Calculated properties

| Formula | Space group | Functional | Result |
|---|---|---|---|
| monoclinic Sr₃LaSb₃ | No. 9 | r2SCAN+rVV10 | band centre from the valence band top (filled shells, Sb 5p) -1.51 eV |
| triclinic TlRuBrCl₆ | No. 1 | r2SCAN+rVV10 | band centre from the valence band top (filled shells, Br 4p) -2.86 eV; electrons per atom (filled shells, Cl 3p) 5.3; band centre from the valence band top (filled shells, Cl 3p) -2.86 eV |
| monoclinic Tl₃YAc₂Te₆ | No. 12 | r2SCAN+rVV10 | band centre from the valence band top (filled shells, Ac 5f) -3.09 eV; electrons per atom (filled shells, Te 5s) 1.7; band centre from the valence band top (filled shells, Te 5s) -10.63 eV; electrons per atom (filled shells, Te 5p) 4.5; band centre from the valence band top (filled shells, Te 5p) -2.16 eV |
| Rb2Tl2Se3 | C2/m | r2SCAN+rVV10 | band centre from the valence band top (filled shells, Se 4p) -1.87 eV |
| rhombohedral Ba₃MnNpS₆ | No. 167 | r2SCAN+rVV10 | band centre from the valence band top (filled shells, Np 5f) -1.46 eV; electrons per atom (filled shells, S 3p) 5.1; band centre from the valence band top (filled shells, S 3p) -2.64 eV |
| rhombohedral KCmNb₆Cl₁₈ | No. 146 | r2SCAN+rVV10 | band centre from the valence band top (filled shells, Nb 4d) -3.20 eV; electrons per atom (filled shells, Cl 3p) 5.3; band centre from the valence band top (filled shells, Cl 3p) -4.40 eV |
| CsPuVI6 | P312 | r2SCAN+U | band centre from the valence band top (filled shells, V 3d) -0.67 eV; electrons per atom (filled shells, I 5p) 5.4; band centre from the valence band top (filled shells, I 5p) -1.86 eV |
| triclinic NpSe₂BrCl | No. 2 | r2SCAN+rVV10 | band centre from the valence band top (filled shells, Br 4p) -2.46 eV; electrons per atom (filled shells, Cl 3p) 5.3; band centre from the valence band top (filled shells, Cl 3p) -3.22 eV |